Calculated properties

a-GaZnO (Ga:Zn = 5:1), O atom (bonded to 3 Ga; 2.57 Å from the defect) at two interstitial H from a split H2 (charge 0; as one H on metal and a hydroxyl; the metals nearest to either H are Ga at 1.6 Å, Ga at 2.4 Å, Ga at 2.5 Å, Zn at 2.8 Å and Ga at 3.0 Å)
functional: HSE06 on r2SCAN geometries
remark: such values missed their lab check; a learned potential made the glass
electric quadrupole coupling constant C_Q of the O-17 nucleus: 4.45 MHz

a-InGaO (In:Ga = 2:1), O atom (bonded to 3 In; 3.33 Å from the defect) at an O vacancy holding two H (charge 0; as two H on metals; the missing O was bonded to 4 In; nearest metals In at 2.2 Å, In at 2.2 Å, In at 2.3 Å, In at 2.4 Å and Ga at 3.7 Å)
functional: r²SCAN
remark: such values missed their lab check; a learned potential made the glass
electric quadrupole coupling constant C_Q of the O-17 nucleus: 4.20 MHz
η (EFG): 0.17

a-InGaZnO4 (low density, 5.53 g/cc), O atom (bonded to 1 In and 3 Zn; 3.54 Å from the defect) at interstitial H (charge +1; as a hydroxyl; nearest metals Ga at 2.3 Å, Zn at 2.3 Å, Zn at 2.7 Å, Ga at 2.8 Å and In at 3.0 Å)
functional: LAK on r2SCAN geometries
remark: such values missed their lab check; a learned potential made the glass
electric quadrupole coupling constant C_Q of the O-17 nucleus: -1.45 MHz

a-InGaO (In:Ga = 3:1), O atom (bonded to 4 In; 2.75 Å from the defect) at interstitial H (charge -1; as H on metal; nearest metals In at 1.8 Å, In at 1.9 Å, In at 2.9 Å, In at 3.2 Å and In at 3.3 Å)
functional: HSE06 on r2SCAN geometries
remark: such values missed their lab check; a learned potential made the glass; usually not the lowest form at this charge
electric quadrupole coupling constant C_Q of the O-17 nucleus: 2.00 MHz